LDA predicts that the (10-10) surface of MgCd2Se3 (P-3m1) (13.7 Å film) has an electron affinity of 5.4 eV. HSE06+D3 predicts that a sheet of GeSSe (Pmm2, orthorhombic) (2 layers) (remark: doubtful) has an electron affinity of 3.7 eV. MS0 gives PbSbO<sub>2</sub>I(110) (P2<sub>1</sub>/m, monoclinic) (11.0 Å film) an electron affinity of 3.4 eV. r2SCAN gives the (100) surface of In4AlP4Sb (Imm2) (8.4 Å film) an electron affinity of 3.9 eV. HLE16 gives a neutral vacant selenium site (site 2 of 3) in a sheet of ordered In<sub>2</sub>SSe<sub>1.5</sub>Te<sub>0.5</sub> (20-atom cell) (remark: doubtful) an electron affinity of 6.6 eV. MS1 gives SrSn<sub>2</sub>Se<sub>3</sub>(110) (Pmc2<sub>1</sub>, orthorhombic) (11.3 Å film) an electron affinity of 3.2 eV. PBEsol predicts that the (010) surface of Mg2ZnTe3 (Cc) (13.4 Å film) has an electron affinity of 3.5 eV. HSE06 predicts that Ta<sub>3</sub>Zn<sub>2</sub>N(001) (P4<sub>1</sub>32, cubic) (5.2 Å film) has an electron affinity of 3.8 eV. r2SCAN gives a sheet of TeSe<sub>2</sub> an electron affinity of 3.8 eV. HSE06 gives AcOBr(100) (P4/nmm, tetragonal) (8.5 Å film) an electron affinity of 1.4 eV. LDA gives a sheet of BiSBr (P2<sub>1</sub>/m, monoclinic) (3 layers) an electron affinity of 5.6 eV. HSE06 gives AuAsO<sub>3</sub>(100) (C2/m, monoclinic) (9.7 Å film) an electron affinity of 5.3 eV. HSE06 predicts that ThCrS<sub>3</sub>(100) (Pnma, orthorhombic) (3.5 Å film) (remark: not the ground state) has an electron affinity of 3.7 eV. PBEsol predicts that BaTeI(010) (Immm, orthorhombic) (16.2 Å film) has an electron affinity of 3.8 eV. TASK gives ScSe<sub>2</sub>(001) (C2/m, monoclinic) (20.9 Å film) an electron affinity of 4.0 eV. HSE06 predicts that ordered Cd<sub>0.8</sub>Zn<sub>0.2</sub>S<sub>0.8</sub>Se<sub>0.2</sub>(010) (Imm2, orthorhombic) (8.1 Å film) has an electron affinity of 3.9 eV.